clean Si(001)-2×1, reaction SiH2Cl2(g) → SiHCl2* + H* (dissociative adsorption) at the two atoms of one dimer (bare Si and bare Si), 2.36 nm² cell / r²SCAN+rVV10 (remark: this method missed its lab check on barriers) / activation energy with respect to the adsorbed reactant 0.16 eV / relative energy of the transition state (zero = separated reactants) -0.25 eV / Ea,rev 2.14 eV / overall energy barrier (largest rise from any state to a later one) 0.16 eV
OH-terminated α-quartz SiO₂(0001) (geminal silanols, 9.7 OH/nm²), etch step (*O)2SiF2 + HCl(g) + H2O(g) → (*O)SiClF2 + *OH + H2O(g) (HCl breaking the Si-O back bond, with H2O as the proton's relay), simulation box with 1.44 nm² in-plane area / rev-vdW-DF2//r²SCAN+rVV10 (remark: r2SCAN+rVV10 missed its lab check on barriers; a higher saddle may lie on the way; a lower adsorbed state, with the proton already passed, may exist; the saddle covers only a later part of the step) / reaction barrier measured from the adsorbed initial state 1.64 eV
non-crystalline Al₂O₃ with 7.2 surface OH groups per square nanometer, reaction OH* + iPrOH → OiPr* + H2O (iPrOH = isopropanol), 1.11 nm² of surface per supercell / rev-vdW-DF2//r²SCAN+rVV10 (remark: r2SCAN+rVV10 missed its lab check on barriers; one patch of a glass that a learned potential made; the slab has a lower form) / energy barrier with respect to the adsorbed state 0.97 eV / ΔETS (vs. separated reactants) -0.14 eV
non-crystalline Ta₂O₅ with 4.7 surface OH groups per square nanometer, reaction O-[C4H12NSi]* + MoCl5 → O-MoCl4* + [C4H12NSi]Cl at a full inhibitor layer of bis(dimethylamino)dimethylsilane (bound by SiMe2(NMe2)2 + H* → SiC4H12N* + C2H7N; 3.1 per nm²), less one molecule per cell,, 1.27 nm² of surface per supercell / r²SCAN+rVV10 (remark: not checked against measurements; an unconfirmed saddle; one patch of a glass that a learned potential made; other bonds change too; the adsorbed precursor is ionized, so this holds only at about one per cell; the slab has a lower form) / energy barrier with respect to the adsorbed state 1.71 eV
unpassivated clean GaN(101̄0) surface, reaction GeH4(g) → GeH3* + H* (dissociative adsorption; GeH3 goes to the N atom and H to the Ga atom) at two bonded surface atoms (bare Ga and bare N), slab model with a 1.32 nm² lateral cell / rev-vdW-DF2//r²SCAN+rVV10 (remark: r2SCAN+rVV10 missed its lab check on barriers) / activation energy with respect to the adsorbed reactant 0.45 eV / relative energy of the transition state (zero = separated reactants) 0.06 eV / Ea,rev 1.88 eV / overall energy barrier (largest rise from any state to a later one) 0.45 eV
otherwise H-covered Si(001) with a (2×1) reconstruction, reaction GeH4(g) → GeH3* + H* (dissociative adsorption) at the two atoms of one dimer (bare Ge and bare Ge), slab model with a 2.36 nm² lateral cell / ωB97M-V//r²SCAN+rVV10 with a CCSD(T) cluster correction (remark: r2SCAN+rVV10 missed its lab check on barriers) / activation energy with respect to the adsorbed reactant 0.71 eV / relative energy of the transition state (zero = separated reactants) 0.40 eV / Ea,rev 2.44 eV / overall energy barrier (largest rise from any state to a later one) 0.71 eV
amorphous Si₃N₄ with surface densities of 4.3 NH₂ and 4.3 NH per nm², reaction N-H* + Hf(OiPr)4 → N-Hf(OiPr)3* + iPrOH (Hf(OiPr)4 = tetraisopropoxohafnium) at a full inhibitor layer of acetic acid (bound by AcOH + NH2* → C2H3O2* + NH3; 4.3 per nm²), 1.16 nm² of surface per supercell / optB88-vdW//r²SCAN+rVV10 (remark: not checked against measurements; crowded by its periodic images; its edge-sharing tetrahedra may be unusually reactive; one patch of a glass that a learned potential made; the slab has a lower form) / energy barrier with respect to the adsorbed state 1.67 eV
otherwise H-covered 4H-SiC(000-1), reaction SiH3Cl(g) → SiH3* + Cl* (dissociative adsorption) at two neighbouring top atoms (bare C and bare C), 0.98 nm² cell / HSE06-D3(BJ)//r²SCAN+rVV10 (remark: r2SCAN+rVV10 missed its lab check on barriers; a spin crossing wasn't calculated; its electronic state is in doubt) / activation energy with respect to the adsorbed reactant 0.56 eV / relative energy of the transition state (zero = separated reactants) 0.10 eV / Ea,rev 3.28 eV / overall energy barrier (largest rise from any state to a later one) 0.56 eV
non-crystalline HfO₂ with 6.7 surface OH groups per square nanometer, reaction C6H11O* + H2O → C6H12O + OH* at a full inhibitor layer of 3-hexyne (bound by hexyne + H* → C6H11*; 2.5 per nm²), 1.19 nm² of surface per supercell / rev-vdW-DF2//r²SCAN+rVV10 (remark: r2SCAN+rVV10 missed its lab check on layers' densities and losses; one patch of a glass that a learned potential made) / energy barrier with respect to the adsorbed state 0.81 eV / ΔETS (vs. separated reactants) -0.09 eV / reaction energy with the products still adsorbed, referenced to the separated reactants -0.15 eV / reaction energy including product desorption, relative to the separated reactants 0.41 eV / desorption energy of the gaseous by-product 0.56 eV
bare Cu(111) slab, reaction SiMe2(tBu)(NMe2) → SiMe2(tBu)* + NMe2* (SiMe2(tBu)(NMe2) = (tert-butyl)(dimethylamino)dimethylsilane), 0.88 nm² of surface per supercell / rev-vdW-DF2//r²SCAN+rVV10 (remark: r2SCAN+rVV10 missed its lab check on barriers) / energy barrier with respect to the adsorbed state 2.10 eV / ΔETS (vs. separated reactants) 1.42 eV
bare Mo(110) slab, reaction MoCl5 → MoCl4* + Cl* at a full inhibitor layer of butylphosphonic acid (bound by BuPO3H2 → PC4H10O3* + ½ H2; 5.9 per nm²), less one molecule per cell,, 1.54 nm² of surface per supercell / optB88-vdW//r²SCAN+rVV10 (remark: not checked against measurements; an unconfirmed saddle; the adsorbed precursor is ionized, so this holds only at about one per cell; the inhibitors move aside, over an unknown barrier; the reference layer relaxed to a lower form) / energy barrier with respect to the adsorbed state 1.38 eV
chlorine-covered germanium (111) surface, reaction SiH2(g) + Cl* → SiH2Cl* (insertion in a surface bond) at a surface Ge atom, slab model with a 1.25 nm² lateral cell / HSE06-D3(BJ)//r²SCAN+rVV10 (remark: not checked against measurements; a barrierless path may exist; other bonds change too; the products lie above the transition state; the saddle covers only part of the step) / energy barrier measured from the start of the path 1.26 eV
a-TiSi₂O₆, reaction Ti-O + H2O → Ti-OH + H-O of one molecule with one Ti-O bond, single reaction site picked for a low TS: breaking bond 1.75 Å, first shell of attacked Ti 4 O, first shell of leaving O 2 Ti, angle at leaving atom 99° / r²SCAN+rVV10 (remark: barely checked against measurements; a learned potential made the glass; other bonds change too; probably about 0.2 eV too low, to judge by coupled cluster on molecules; the search is unsure in glasses with a metal; the attacked bond doesn't fully break) / E_act with respect to the molecule's most favorable state next to the bond 0.96 eV